DFT results

Q: What does LDA give for the (100) Si7C surface in I-42m (7.8 Å film)?
A: The work function is 4.94 eV.

Q: What does PBEsol give for the (100) surface of CaCuAl in I4/mmm (4.3 Å film)?
A: The work function is 3.11 eV.

Task: estimate the r2SCAN result for a neutral magnesium antisite on the lithium site in LiMgPtSb in F-43m (32-atom cell, from the pure elements).
Answer: defect formation energy 1.89 eV

Q: What does PET-OMat-S (machine-learned potential) give for platinum at the iridium position in Mg3ZrIr4 in P4/mmm (1 in 16)?
A: The substitution energy is -0.90 eV.